## GaAl3As4 [R3m]
DFT-r2SCAN results
a-axis lattice thermal conductivity at 300 K (r2SCAN, phonon BTE): 53.23 W/(m K)
component of the lattice thermal conductivity tensor along b at 300 K (DFT-r2SCAN, BTE): 53.23 W/(m K)
lattice thermal conductivity κ$_{L}$ in the c direction at 300 K from the phonon BTE with the r2SCAN functional: 34.23 W/(m K)
thermal-conductivity-weighted median phonon mean free path at 300 K from r2SCAN BTE calculations: 198.9 nm
mean κ$_{lat}$ at 300 K with no phonon–isotope scattering (r2SCAN phonon BTE): 47.39 W/(m K)
relative weight of four-phonon processes in the scattering of heat-conducting phonons at 300 K (r2SCAN Boltzmann transport): 13.0 %

## Al$_{2}$V$_{4}$O$_{13}$ [#12]
r2SCAN+U results
static ε$_{r}$: 29.8

## LiLa$_{2}$Mg$_{16}$ [#160]
DFT-r2SCAN results
ρ$_{calc}$: 2.38 g/cm^3
energy above the convex hull of competing phases: 12 meV per atom
crystal binding energy relative to isolated atoms: 2.02 eV per atom
density of states at the Fermi level: 0.51 per eV per atom

## MgBe$_{4}$Te$_{5}$ [#4]
HSEsol results
atomic volume: 23.8 Å³/atom